With DFT-HSE06, we obtain for Pb7STe6 (space group P-1, No. 2) a theoretical largest gap near E_F of 1.049 eV and a theoretical E_LUMO − E_HOMO of 1.049 eV. With v2-sregTM, we obtain for ordered ScTe0.5Se0.5 (space group P-6m2, No. 187) a DOS within ~0.2 eV of E_F of 0.692 states/eV per atom and an average v_F of 2.934 10⁵ m/s.